{"compound": "LaYCd6", "space_group": "P4/nmm", "system": "2 + 2 superlattice", "method": "GGA-PBEsol", "remark": "doubtful: the k-mesh, or the interpolation on it, may be too coarse", "density of states N(E) averaged over approximately E_F ± 0.4 eV [states/eV per atom]": 0.381}
{"compound": "MnNiSe₂", "space_group": "#115", "method": "HSE", "density of states N(E) averaged over approximately E_F ± 0.4 eV [states/eV per atom]": 0.378}
{"compound": "CsKGa₂Pb₂", "space_group": "#99", "method": "r²SCAN", "density of states N(E) averaged over approximately E_F ± 0.4 eV [states/eV per atom]": 0.285}
{"compound": "ZrHfCrSe", "space_group": "#38", "system": "1:1 superlattice", "method": "MS2", "remark": "doubtful: a missing or small moment may come from starting with too little spin, or none", "density of states N(E) averaged over approximately E_F ± 0.4 eV [states/eV per atom]": 0.562}
{"compound": "TaSeS", "space_group": "R3m", "system": "1 + 1 superlattice", "method": "rev-vdW-DF2", "density of states N(E) averaged over approximately E_F ± 0.4 eV [states/eV per atom]": 0.489}
{"compound": "W₃Au", "space_group": "#223", "method": "MS1", "density of states N(E) averaged over approximately E_F ± 0.4 eV [states/eV per atom]": 0.667}
{"compound": "HfVSe4", "space_group": "P-3m1", "system": "1 + 1 superlattice", "method": "r2SCAN+SOC", "density of states N(E) averaged over approximately E_F ± 0.4 eV [states/eV per atom]": 0.400, "maximum site-projected spin moment [Bohr magnetons]": 1.459, "maximum on-site orbital magnetic moment (absolute value) [Bohr magnetons]": 0.033}
{"compound": "Au₄CuIn", "space_group": "#65", "method": "HSE12s", "density of states N(E) averaged over approximately E_F ± 0.4 eV [states/eV per atom]": 0.235}
{"compound": "hcp Y", "method": "r2SCAN+SOC", "density of states N(E) averaged over approximately E_F ± 0.4 eV [states/eV per atom]": 1.641}
{"compound": "La2Pd4Sb2AsP", "space_group": "P-4m2", "system": "1 + 1 superlattice", "method": "HISS+SOC", "density of states N(E) averaged over approximately E_F ± 0.4 eV [states/eV per atom]": 0.270}
{"compound": "Ti2TaWMo2Co2", "space_group": "Pmm2", "system": "2 + 2 superlattice", "method": "r²SCAN", "density of states N(E) averaged over approximately E_F ± 0.4 eV [states/eV per atom]": 0.787, "spin polarization around the Fermi energy [%]": 23.33, "maximum site-projected spin moment [Bohr magnetons]": 1.622}
{"compound": "PdCd₂Cu₂Au₂", "space_group": "#25", "system": "1:1 superlattice", "method": "GGA-PBEsol", "density of states N(E) averaged over approximately E_F ± 0.4 eV [states/eV per atom]": 0.311}
{"compound": "AgAuC₂O₆", "space_group": "#148", "system": "1:1 superlattice", "method": "MS-B86bl", "remark": "doubtful: the average over energy may be far from the value at the Fermi level itself, and can even change the other way", "density of states N(E) averaged over approximately E_F ± 0.4 eV [states/eV per atom]": 0.491}
{"compound": "Mg₄Ta₂Pd₃Pt₃", "space_group": "#51", "system": "2:2 superlattice", "method": "LDA", "density of states N(E) averaged over approximately E_F ± 0.4 eV [states/eV per atom]": 0.448}
{"compound": "Au₂In₂Sn", "space_group": "#156", "method": "TM", "density of states N(E) averaged over approximately E_F ± 0.4 eV [states/eV per atom]": 0.418}
{"compound": "hexagonal close-packed Lu", "method": "LDA", "density of states N(E) averaged over approximately E_F ± 0.4 eV [states/eV per atom]": 1.534}